Simulation summary

[r2SCAN] Ga5AlP5As [P1], N substituting for P (site 4 of 5), 1 in 10: a-axis lattice constant = 3.824 Å, unit cell dimension b = 6.733 Å, cell length c = 10.10 Å, average distance from the dopant site to its 4 nearest neighbors = 2.046 Å, change in average atomic volume = -4.016 %
[PBEsol] monoclinic PbSbO₂I [No. 11]: a-axis lattice constant = 7.432 Å, unit cell dimension b = 4.162 Å, cell length c = 7.834 Å, ρ_calc = 6.873 g/cc, mean distance to the closest neighbouring atom = 2.349 Å, lattice parameter β (conventional cell) = 103.4 degrees
[r2SCAN] monoclinic In₅Ga₂P₆As [No. 8], point defect Cd_In (site 1 of 5), dopant: Cd, 20%: a-axis lattice constant = 13.55 Å, unit cell dimension b = 4.070 Å, cell length c = 12.44 Å, average distance from the dopant site to its 4 nearest neighbors = 2.576 Å, change in average atomic volume = -0.417 %
[r2SCAN] InSb, point defect Na_In, sublattice concentration 1/16: a-axis lattice constant = 6.564 Å, average distance from the dopant site to its 4 nearest neighbors = 2.913 Å, change in average atomic volume = 0.329 %
[r2SCAN] monoclinic Ti₅V₃C₂N₂ [No. 8], point defect O_C (next to 3 Ti and 3 V), sublattice concentration 1/4: a-axis lattice constant = 6.938 Å, unit cell dimension b = 6.834 Å, cell length c = 5.988 Å, average distance from the dopant site to its 6 nearest neighbors = 2.045 Å, change in average atomic volume = -0.664 %
[r2SCAN] InAl2BP4 [Amm2]: a-axis lattice constant = 3.782 Å, unit cell dimension b = 7.661 Å, cell length c = 10.75 Å
[r2SCAN] tetragonal YAlGe [No. 139], point defect Ga_Al, sublattice concentration 1/10: a-axis lattice constant = 4.123 Å, cell length c = 14.37 Å, average distance from the dopant site to its 12 nearest neighbors = 2.950 Å, change in average atomic volume = 0.325 %
[HSE06] orthorhombic CsC [No. 62], point defect B_C (6-fold site), sublattice concentration 1/16: a-axis lattice constant = 9.711 Å, unit cell dimension b = 5.060 Å, cell length c = 10.45 Å, mean nearest-neighbor distance dNN of the dopant site = 1.383 Å, change in average atomic volume = 0.900 %
[r2SCAN] monoclinic Ge₂SiC [No. 6], point defect Ga_Si (next to 3 C), sublattice concentration 1/6: a-axis lattice constant = 6.344 Å, unit cell dimension b = 3.489 Å, cell length c = 8.720 Å, average distance from the dopant site to its 3 nearest neighbors = 2.112 Å, change in average atomic volume = 0.771 %
[HSE06] orthorhombic Bi₃AsS₆ [No. 36]: a-axis lattice constant = 10.89 Å, unit cell dimension b = 13.70 Å, cell length c = 7.086 Å
[r2SCAN] tetragonal perovskite PbTiO₃, point defect Ru_Pb, sublattice concentration 1/8: a-axis lattice constant = 3.875 Å, cell length c = 4.370 Å, average distance from the dopant site to its 8 nearest neighbors = 2.448 Å, change in average atomic volume = -0.915 %
[r2SCAN] hexagonal Sc₃ZnN₂ [No. 194]: a-axis lattice constant = 3.193 Å, cell length c = 19.44 Å
[r2SCAN] cubic Ag₄TeO₄S [No. 198], point defect Sn_Ag (3-fold site), sublattice concentration 1/16: a-axis lattice constant = 8.862 Å, average distance from the dopant site to its 3 nearest neighbors = 2.174 Å, change in average atomic volume = 4.208 %
[PBEsol] triclinic InZnBr₃ [No. 1]: a-axis lattice constant = 6.479 Å, unit cell dimension b = 6.601 Å, cell length c = 8.336 Å
[r2SCAN] monoclinic Pb₃Se₂Te [No. 10]: a-axis lattice constant = 7.717 Å, unit cell dimension b = 4.458 Å, cell length c = 10.92 Å
[r2SCAN] Ta₂AlC MAX phase [No. 194], point defect Zr_Ta, dopant: Zr, 25%: a-axis lattice constant = 3.123 Å, cell length c = 14.13 Å, average distance from the dopant site to its 3 nearest neighbors = 2.271 Å, change in average atomic volume = 4.549 %
[r2SCAN] tetragonal Sc₂VIr₅B₂ [No. 127]: a-axis lattice constant = 9.362 Å, cell length c = 3.070 Å [experiment: a = 9.29, c = 3.116 Å (Ti3Co5B2 type, 298 K)]
[HSE06] tetragonal LaSb₂O₄Br [No. 123]: a-axis lattice constant = 3.861 Å, cell length c = 9.228 Å, ρ_calc = 6.351 g/cc, mean distance to the closest neighbouring atom = 2.369 Å, average distance d_avg from Br to the 20 nearest atoms = 3.594 Å
[r2SCAN] orthorhombic Ag₁₄GaSn [No. 38]: a-axis lattice constant = 9.437 Å, unit cell dimension b = 5.852 Å, cell length c = 10.22 Å
[r2SCAN] monoclinic Co₁₆Ni₂P₉ [No. 8], near configuration: a-axis lattice constant = 8.782 Å, unit cell dimension b = 9.968 Å, cell length c = 6.614 Å, closest separation of the Ni atom pair = 2.505 Å
[r2SCAN] tetragonal WMo₂Al [No. 131], point defect Ta_W, sublattice concentration 1/8: a-axis lattice constant = 4.941 Å, cell length c = 5.007 Å, average distance from the dopant site to its 14 nearest neighbors = 2.891 Å, change in average atomic volume = 0.484 %
[PBEsol] orthorhombic MnRhP [No. 62]: a-axis lattice constant = 6.065 Å, unit cell dimension b = 3.586 Å, cell length c = 7.015 Å, ρ_calc = 8.222 g/cc, mean distance to the closest neighbouring atom = 2.312 Å, smallest interatomic separation = 2.254 Å
[HSE06] wolframite InTaO4 [P2/c], Lu substituting for Ta, 1 in 4: a-axis lattice constant = 4.811 Å, unit cell dimension b = 5.899 Å, cell length c = 5.303 Å, average distance from the dopant site to its 6 nearest neighbors = 2.180 Å, change in average atomic volume = 3.974 %
[r2SCAN] rhombohedral MoNiAl₁₀ [No. 148], point defect Rh_Ni, sublattice concentration 1/4: a-axis lattice constant = 4.891 Å, cell length c = 26.02 Å, average distance from the dopant site to its 12 nearest neighbors = 2.763 Å, change in average atomic volume = 0.144 %
[r2SCAN] trigonal Ti₂WRu₆Al₃ [No. 164]: a-axis lattice constant = 4.296 Å, cell length c = 10.50 Å
[PBEsol] CsCl-type MnPd, point defect Pt_Pd, sublattice concentration 1/16: a-axis lattice constant = 3.050 Å, average distance from the dopant site to its 8 nearest neighbors = 2.637 Å, change in average atomic volume = 0.020 %
[HSE06] orthorhombic Cd₂HgTe₃ [No. 36]: a-axis lattice constant = 13.90 Å, unit cell dimension b = 8.028 Å, cell length c = 7.605 Å, ρ_calc = 6.324 g/cc, mean distance to the closest neighbouring atom = 2.841 Å, smallest interatomic separation = 2.840 Å
[r²SCAN+D3(BJ)] Bi5SbTe9 [P3m1], Sn substituting for Bi (site 4 of 5), 1 in 15: a-axis lattice constant = 4.364 Å, cell length c = 31.30 Å, average distance from the dopant site to its 6 nearest neighbors = 3.095 Å, change in average atomic volume = -0.651 %
[PBEsol] monoclinic Fe₄PtNi [No. 10]: a-axis lattice constant = 3.546 Å, unit cell dimension b = 3.573 Å, cell length c = 5.889 Å, ρ_calc = 11.13 g/cc, mean distance to the closest neighbouring atom = 2.517 Å, average distance d_avg from Ni to the 12 nearest atoms = 2.564 Å
[r2SCAN] orthorhombic ordered Mg₀.₇₅Hg₀.₂₅S [No. 31], point defect Ag_Mg (site 2 of 2), sublattice concentration 1/12: a-axis lattice constant = 8.181 Å, unit cell dimension b = 6.955 Å, cell length c = 6.610 Å, average distance from the dopant site to its 4 nearest neighbors = 2.505 Å, change in average atomic volume = 0.185 %
[r2SCAN] spinel Ni₂GeO₄, point defect Sc_Ni, sublattice concentration 1/8: a-axis lattice constant = 8.291 Å, average distance from the dopant site to its 6 nearest neighbors = 2.097 Å, change in average atomic volume = 2.529 %
[r2SCAN] Mg3La4Y [P4/mmm], Sr substituting for Y, 1 in 4: a-axis lattice constant = 3.986 Å, cell length c = 16.68 Å, average distance from the dopant site to its 14 nearest neighbors = 3.930 Å, change in average atomic volume = 1.516 %